First-principles data

Pb-site Fe in orthorhombic ZrPbO3 (site 4g, CN = 4 (O), d_avg = 2.50 Å) was studied in DFT-r2SCAN, where its nearest-neighbor Fe-O distance (charge state 0) equals 1.92 Å, its Fe off-site displacement, q = 0 equals 1.14 Å, its nearest-neighbor Fe-O distance (charge state -1) equals 1.98 Å, its Fe off-site displacement, q = -1 equals 1.32 Å, its nearest-neighbor Fe-O distance (charge state -2) equals 1.91 Å and its Fe off-site displacement, q = -2 equals 1.42 Å.
Hf-site Fe in monoclinic HfO2 (P21/c) was studied in DFT-HSE06 (remark: this charge state isn't settled), where its nearest-neighbor Fe-O distance (charge state -2) equals 2.07 Å and its Fe off-site displacement, q = -2 equals 0.08 Å.
Within DFT-r2SCAN, Fe on Be's site in wurtzite BeO (P63mc) is found to have a nearest-neighbor Fe-O distance (charge state -2) of 1.93 Å, a Fe off-site displacement, q = -2 of 0.21 Å, a nearest-neighbor Fe-O distance (charge state -3) of 1.89 Å and a Fe off-site displacement, q = -3 of 0.32 Å.
Within DFT-r2SCAN, a Fe interstitial in alpha-quartz GeO2 (P3121) is found to have a nearest-neighbor Fe-O distance (charge state +3) of 1.99 Å, a nearest-neighbor Fe-O distance (charge state +2) of 1.98 Å and a nearest-neighbor Fe-O distance (charge state +1) of 2.01 Å.